Calculated properties

When Li at the Ga position paired with a N-site vacancy in GaN (net spin 1 μB at charge 0 and 0 μB at charge -1, in a metastable form at charge -1) is calculated with r2SCAN meta-GGA (remark: one charge is never the lowest (negative U)), the mass-weighted displacement ΔQ between charge states 0 and -1 is 3.56 amu^½ Å and the largest atomic displacement between the 0 and -1 charge states is 0.25 Å.
When B at the C position in 4H-SiC in No. 186 (on the quasi-cubic site of C, net spin 1 μB at charge 0 and 0 μB at charge -1) is calculated with HISS, the mass-weighted displacement ΔQ between charge states 0 and -1 is 0.83 amu^½ Å and the largest atomic displacement between the 0 and -1 charge states is 0.08 Å.
We ran HISS on C at the O position in monoclinic HfO₂ (on the O site with 3 Hf neighbours at a mean 2.08 Å, net spin 0 μB at charge +4 and 1 μB at charge +3, in a metastable form at charge +3) (remark: it has rearranged away from the named sites) and found that its mass-weighted displacement ΔQ between charge states +4 and +3 is 2.62 amu^½ Å and its largest atomic displacement between the +4 and +3 charge states is 0.19 Å.
We ran r2SCAN meta-GGA on Mn at the Si position in β-Si₃N₄ (net spin 2 μB at charge +1 and 3 μB at charge 0) and found that its mass-weighted displacement ΔQ between charge states +1 and 0 is 1.10 amu^½ Å and its largest atomic displacement between the +1 and 0 charge states is 0.11 Å.